Calculated properties

* monoclinic HfO$_{2}$ (P2$_{1}$/c), cobalt substitutional on hafnium, charge +2, spin 3/2, about C1 symmetry, nucleus: O with 1 Co at 1.84 Å and 2 Hf at 2.11 to 2.15 Å, 1.84 Å from the atom with the most spin: PBEsol on HSE06 geometries (remark: a lower, rearranged state exists; the ground state is unsure; another electronic state than HSE06's) a$_{iso}$(¹⁷O) -2.37 MHz, A$_{dip}$(¹⁷O) (A∥ = A$_{iso}$ + 2A_dip) 3.86 MHz, eQV_zz/h at the ¹⁷O nucleus -6.05 MHz, atomic spin population (Voronoi partitioning) 0.108 electrons